## single Zn atom on freestanding h-BN monolayer with a 21.8° tilt grain boundary of pentagon-heptagon (5-7) pairs containing N-N bonds, adsorption from the upper side, relaxed
r²SCAN+rVV10 results
QTAIM charge of Zn: 0.04 e
μ_Zn (Hirshfeld): 0.00 μB
net magnetic moment (spin): 0 μB
d_min(Zn–N): 3.34 Å
d_min(Zn–B): 3.38 Å

## AlMe2Cl adsorbed on bare TaC(100), coverage 0.78 per nm², intact
rev-vdW-DF2 results
remark: the same calculation in r2SCAN+rVV10 missed its lab check
adsorption energy relative to half a free dimethylaluminum chloride molecule, [AlMe2Cl]2: -1.46 eV

## zinc blende GeSi, calcium on the germanium site (Ca_Ge)
G0W0@r²SCAN + r²SCAN relaxation energies results
remark: not converged with the cell's size; not checked against measurements
trap level Et − Ev (0/−): 0.49 eV
trap level Et − Ev (−/2−): 0.75 eV

## amorphous 1:4:1 indium-gallium-zinc oxide, O atom (bonded to 1 In and 2 Ga; 3.50 Å from the defect) at interstitial H (charge +1; as a hydroxyl; nearest metals Ga at 2.5 Å, Ga at 2.5 Å, Ga at 2.7 Å, Ga at 2.7 Å and Ga at 2.8 Å)
HSE06 on r²SCAN geometries results
remark: such values missed their lab check; a learned potential made the glass
¹⁷O quadrupolar coupling constant C_Q: 5.08 MHz

## Fe diffusion along the Σ5 (310)[001] symmetric tilt grain boundary in fcc Cu
RPBE results
remark: the same calculation in r2SCAN missed its lab check
Q along [001] (formation + migration): 0.75 eV
Q along [1-30] (formation + migration): 1.03 eV
change in diffusion activation energy from bulk to boundary (direction of lowest activation energy): -1.01 eV
activation energy in the easiest direction minus the bulk value, plus the segregation energy: -1.12 eV

## bixbyite indium oxide, gallium on the indium site paired with a vacant indium site (Ga_In–Va_In), charge 0, spin 1/2, on the In site with 6 O at a mean 2.19 Å and the In site with 6 O at a mean 2.19 Å, about C1 symmetry, nucleus: O with 4 In at 2.17 to 2.23 Å, 3.6 Å from the atom with the most spin
PBEsol on HSE06 geometries results
a_iso(¹⁷O): -4.95 MHz
¹⁷O dipolar hyperfine coupling T (A∥ = a_iso + 2T): -4.44 MHz
nuclear quadrupole coupling constant of ¹⁷O: -1.14 MHz
Voronoi atomic spin population ρ: 0.026 electrons

## gas-phase dissociative electron attachment e⁻ + MoCpCl(CO) → MoCp(CO)⁻ + Cl
PBE0-D3(BJ)//ωB97X-D3(BJ) results
remark: not checked against measurements; a ground state's spin is unsure
thermochemical reaction threshold ΔE(0 K): 3.72 eV

## Si(111) whose top-layer Si atoms each carry one H, etch step (*Si)SiF3 + HF(g) → *SiH + SiF4(g) (HF breaking the last Si-Si back bond), surface unit cell of 1.15 nm²
transition-state theory on RPBE//r²SCAN+rVV10 results
remark: r2SCAN+rVV10 missed its lab check on barriers
lg(r/s⁻¹) per free surface site at 25 °C, starting from the gas at a pressure of 1 Torr: -23.8
lg(r/s⁻¹) per free surface site at 250 °C, starting from the gas at a pressure of 1 Torr: -12.5
lg(r/s⁻¹) per free surface site at 600 °C, starting from the gas at a pressure of 1 Torr: -6.4

## SiCl2I2(a) → SiCl2I(a) + I(a) on the (110) face of CsCl-prototype RuSi terminated by both Ru and Si
harmonic transition-state theory on r²SCAN+rVV10//rev-vdW-DF2 results
remark: the same calculation in rev-vdW-DF2 missed its lab check on barriers; it probably has a faster way to split
log10 of the forward rate constant in s⁻¹ at 200 °C: 9.5
log10 of the forward rate constant in s⁻¹ at 300 °C: 10.2
log10 of the forward rate constant in s⁻¹ at 400 °C: 10.6
log10 of the reverse rate coefficient in s⁻¹ per surface site at 300 °C, for unit coverages of the reacting species: -6.1
log10 of the reactive sticking coefficient at 300 °C: 0.0

## freestanding (-111)-oriented monoclinic Hf0.5Zr0.5O2 (P21/c) thin film with a thickness of 3 cation layers, alternating planes of hafnium and zirconium, lateral lattice allowed to relax, areas as originally cut, pristine surfaces
PBEsol on r²SCAN+rVV10 geometries results
remark: not checked against measurements
E_surf (mean of both faces): 1.07 J/m^2
energy with respect to the bulk monoclinic (P21/c) phase: 489.4 meV per cation
absolute value of the vacuum-level discontinuity across the film: 0.00 eV

## bare W(110) slab, N atom (in C6H18HfN3; bonded to 2 C and Hf, and to W of the surface; one of 2 alike) of the adsorbed product of the step Hf(NMe2)4 → Hf(NMe2)3* + NMe2*, at a coverage of 0.88/nm²
RPBE ΔSCF on r²SCAN+rVV10 geometries results
remark: not checked against measurements; the product may have lower forms
N 1s core-level shift relative to N bonded to 2 C and Hf in gas-phase Hf(NMe2)4 (adsorbate-free surface's work function added): 0.48 eV

## Ru(0001) + 1.3 Cl/nm² (adsorbed on the bare surface), surface unit cell of 0.76 nm²
r²SCAN+rVV10 results
remark: this method missed its lab check on level shifts
surface work function: 5.03 eV
work function change upon surface modification: -0.05 eV

## InGaZnO4 (IGZO) (P2/m, No. 10), fluorine on the oxygen site (F_O), Ga and Zn ordered in rows, charge +1, on the O site with 1 Zn at 1.98 Å and 3 In at 2.15 to 2.17 Å, atom: O with 1 Zn at 2.02 Å and 3 In at 2.13 to 2.19 Å, 2.8 Å from the defect
HSE06 ΔSCF on r²SCAN geometries results
remark: such values missed their lab check
ΔEB(O 1s) relative to the same site in the perfect lattice: 0.60 eV
O 1s BE shift referenced to the mean over O sites in the pristine host: 0.36 eV

## wurtzite GaN with Be on 16.7% of the cation sites and Sn on 16.7% of the cation sites, stress-free, one quasi-random Ga32Be8Sn8N48 cell, uniform polarization reversal through the layered hexagonal structure
r²SCAN+rVV10 results
V‡ per cation site: 22.59 Å^3
lattice parameter ratio c/a of the transition-state structure: 1.492
calculated electronic band gap (at the transition state): 0.76 eV

## β-ZrF4(100) with one added ZrF4 unit, reaction Zr(Me2amd)* + F* + H(Me2amd)(g) → Zr(Me2amd)2* + HF(g) (Me2amd = N,N'-dimethylacetamidinate) at the added Zr atom (originally bonded to 6 F), 1.54 nm² cell
r²SCAN+rVV10 results
remark: not checked against measurements
reaction energy of ligand uptake: 0.18 eV

## gaseous CF3Br, name: bromotrifluoromethane
ωB97X-D3(BJ) results
Hirshfeld atomic charge of C: 0.21 e
Hirshfeld charge per F atom: -0.07 e
Hirshfeld atomic charge of Br: 0.00 e

## TiCl(NH2)2⁻ + Cl dissociation channel of isolated TiCl2(NH2)2⁻
ωB97M-V//ωB97X-D3(BJ) results
remark: not checked against measurements; unsure, as CCSD(T) disagrees; a ground state's spin is unsure
ΔE_diss(0 K): 5.26 eV

## gas-phase oxidative addition Rh(MeCp) + NH3 → RhH(MeCp)(NH2)
transition-state theory with Eckart tunneling on ωB97M-V//ωB97X-D3(BJ) results
remark: this method missed its lab check on rates; needs a change of spin, so may be far slower; may be far slower at low pressure
log_10 Pr (reaction probability per collision, triplet path, HPL, 100 °C): -7.6
log_10 Pr (reaction probability per collision, triplet path, HPL, 200 °C): -7.0
log_10 Pr (reaction probability per collision, triplet path, HPL, 300 °C): -6.5
log_10 Pr (reaction probability per collision, triplet path, HPL, 400 °C): -6.1

## amorphous In-Ga-Zn oxide (In:Ga:Zn = 5:1:3), O atom (of a hydroxyl; neighbours Zn at 2.06 Å (which has 5 O), In at 2.17 Å (6 O), In at 2.39 Å (5 O); H at 1.015 Å; 1.01 Å from the defect) at interstitial H (charge -1; as a hydroxyl; nearest metals Zn at 2.4 Å, In at 2.6 Å, In at 2.7 Å, In at 2.7 Å and In at 2.8 Å)
HSE06 on r²SCAN geometries results
remark: such values missed their lab check; a learned potential made the glass; it may ionize in a larger cell; metals trap two of the electrons, and in HSE06 such forms are almost never as stable as charge +1
¹⁷O quadrupolar coupling constant C_Q: -3.11 MHz
EFG asymmetry parameter η: 0.66

## silicon occupying ruthenium sites at a Σ7 (321)/[-111] symmetrical tilt boundary in RuAl with the CsCl structure, boundary loaded with 1.0 solute atoms per nm²
r²SCAN results
closest Si-Ru approach: 2.51 Å
closest Si-Al approach: 2.52 Å
Q_Bader of solute Si: -0.88 e
change in grain boundary normal expansion with respect to the clean boundary: 0.01 Å

## aqueous cleavage of the Si-C bond of Si(OH)3-CH2SiH3 (a cluster model of SiC or SiCO) by OH⁻ with N(CH3)4⁺, 3 more waters included explicitly, 1 mol dm⁻³ etchant with its components already associated, proceeds associatively
ωB97M-V/SMD//B3LYP-D4 results
remark: this method missed its lab check
ΔEel(separated reactants → reactant complex): -87.0 kJ mol⁻¹
electronic energy of TS1 (Si–O bond formation) relative to the isolated reactants: -28.5 kJ mol⁻¹
electronic energy of the intermediate (IM, adduct) relative to the separated-reactant asymptote: -59.1 kJ mol⁻¹
electronic energy of the second transition state (Si–C bond breaking with hydrogen transfer) with respect to the isolated reactants: 14.4 kJ mol⁻¹
electronic energy of the exit-channel complex relative to the separated-reactant asymptote: -158.9 kJ mol⁻¹

## Zr-substituted perovskite SrTiO3 (1 Zr on Ti sites per 4 formula units), (001) film biaxially strained by -2%, space group P4, axes apc ≤ bpc, single-domain state at 0 K, mechanically clamped
LDA results
remark: the same calculation in r2SCAN+rVV10 missed its lab check; for one orientation of the dopants; the cell is polar, so this may be a frozen ferroelectric's response; omits the quantum motion that keeps real SrTiO3 non-polar
directionally averaged static relative permittivity εr: 75.4
out-of-plane ε(0): 41.7
total (electronic + ionic) dielectric constant along a: 92.2
static relative permittivity along the b axis: 92.2
zero-frequency relative permittivity for E ∥ c: 41.7

## HfO2 (Pca21), N on O's site next to interstitial H, charge -2, at a 4-fold site of O, C1 symmetry, local vibrational mode: the highest of 3
PBEsol at r²SCAN's lattice results
harmonic vibrational wavenumber: 1493 1/cm

## coherently strained Au on Pt(111)
r²SCAN+rVV10 results
remark: this method missed its lab check on wetting; the slab's magnetism may be an artefact
ΔE per atom for adding monolayer 1 from unstrained bulk metal (< 0 for wetting): -0.28 eV
layer-resolved formation energy per atom, ML 2, relative to unstrained bulk metal: -0.04 eV
layer-resolved formation energy per atom, ML 3, relative to unstrained bulk metal: 0.04 eV
excess surface energy of the monolayer-covered substrate over the bare substrate, bulk-metal reference: -0.67 J/m^2
−E_ads per atom for the first monolayer, relative to free atoms (positive = bound): 4.10 eV
subsurface burial energy of the first monolayer, per atom (negative if burial is favored): 0.29 eV

## Cu2O (Pn-3m), Cl on O's site next to interstitial H, in its lowest form at each charge
HSEsol results
remark: not checked against measurements
trap level Et − Ev (0/−): 1.78 eV
pressure coefficient of the energy separation from the VBM up to the (0/-1) level: -60 meV/GPa
d(EC − ET)/dp, 0/-1 level: 83 meV/GPa

## amorphous Al2O3 between W(110) electrodes with 6.2 more O per nm², W atom (bonded to 1 O at 2.04 Å and 10 W at 2.62 to 3.27 Å; bonded to the added O; 2.2 Å into the electrode from the electrode's outer plane) at interstitial O (3.3 Å into the electrode from the electrode's outer plane) in a stack
PBEsol ΔSCF on r²SCAN geometries results
remark: atoms' shifts narrowly missed their lab check; one small model of the interface; the stack has a lower, rebuilt form
XPS binding-energy shift of W 4f from the same atom's defect-free value: 0.16 eV
initial-state contribution to the W 4f core-level shift relative to the same atom without the defect: 0.24 eV
final-state relaxation contribution to the W 4f BE shift vs. the same atom with no defect: -0.08 eV

## an O vacancy with added H near the interface of amorphous Al2O3 on amorphous InGaZn4O7, 0.2 Å into the amorphous InGaZn4O7 from interface 2
TASK results
remark: one site in one model; the passivant doesn't stay bonded at the defect; includes a wider rearrangement of the stack; the same calculation in HSE06 missed its lab check
thermodynamic transition level ε(+3/+1) relative to the valence band maximum of amorphous InGaZn4O7: 1.87 eV

## bare TiN(100), Cl atom (bonded to Ti of the surface) of the adsorbed product of the step MoO2Cl2 → MoO2Cl* + Cl*, coverage 0.86 per nm²
RPBE ΔSCF on r²SCAN+rVV10 geometries results
remark: its lab check passed, but had no case like this; the product may have lower forms
Cl 2p3/2 binding energy (referenced to the Fermi level, calibrated to one measured line): 198.03 eV

## OH-terminated α-cristobalite SiO2(101) bearing 4.9 single Si–OH groups per square nanometer, O atom (in C4H12NOSi; bonded to C and Si; accepting an H bond from O) of the adsorbed product of the step O-SiMe2(NMe2)* + N2O → O-SiMe(NMe2)(OMe)* + N2 (earlier: SiMe2(NMe2)2 binds at O-H and loses NMe2 as HNMe2), at a coverage of 0.61/nm²
PBEsol ΔSCF on r²SCAN+rVV10 geometries results
remark: its lab check passed, but had no case like this; the product may have lower forms
O 1s binding energy (referenced to the vacuum level of the adsorbate-free surface, calibrated to one measured line): 538.43 eV
O 1s binding energy shift relative to the substrate peak: 0.49 eV

## amorphous In-Ga-Zn oxide (In:Ga:Zn = 3:1:2), O atom (neighbours In at 2.10 Å (which has 6 O), In at 2.14 Å (6 O), In at 2.18 Å (6 O); 3.24 Å from the defect) at interstitial H (charge -1; as H on metal; nearest metals In at 1.8 Å, Zn at 1.8 Å, In at 2.8 Å, Zn at 2.8 Å and Zn at 3.0 Å)
r²SCAN results
remark: such values missed their lab check; a learned potential made the glass; usually not the lowest form at this charge; includes a lasting rearrangement of the glass
¹⁷O quadrupolar coupling constant C_Q: 3.11 MHz
EFG asymmetry parameter η: 0.82

## electron-impact cracking of ZrF2(NH2) gas to ZrF(NH2)⁺ + F + 2e⁻
r²SCAN-D4//ωB97X-D3(BJ) results
remark: not checked against measurements
thermochemical reaction threshold ΔE(0 K): 13.47 eV

## slab of hexagonal wurtzite AlN(0001) in contact on both sides with the N-terminated surface of short-circuited MoN(0001) electrodes, monodomain ferroelectric 8 cation layers thick, NiAs-type MoN constrained to its in-plane lattice, abrupt interfaces
TASK on r²SCAN+rVV10 geometries results
remark: not checked against measurements; an electrode reconstructed
out-of-plane E-field in the film (negative if depolarizing): 5.2 MV/cm